DFT results

According to CCSD(T)//ωB97X-D3(BJ), electron-impact dissociative attachment of BFI2 gas forming BFI and I⁻ (remark: not checked against measurements) has a thermodynamic threshold (T = 0 K) of 0.38 eV.
At the r2SCAN-D4//ωB97X-D3(BJ) level, the electron-induced cleavage of a free VO(NH2)2 molecule into neutral VO(NH2), the NH2⁺ fragment ion and 2 outgoing electrons (remark: not checked against measurements) shows a thermodynamic threshold (T = 0 K) of 15.37 eV.
According to CCSD(T)//ωB97X-D3(BJ), dissociative ionization of gaseous MoO2Cl2 into MoO2Cl + Cl⁺ + 2 e⁻ by electron impact (remark: not checked against measurements; some of this molecule's thresholds have a large triples correction) has a thermodynamic threshold (T = 0 K) of 17.09 eV.
According to PBE0-D3(BJ)//ωB97X-D3(BJ), the gas-phase dissociative ionization e⁻ + SiH3(tBu) → SiH2(tBu)⁺ + H + 2 e⁻ (remark: not checked against measurements) has a thermodynamic threshold (T = 0 K) of 10.60 eV.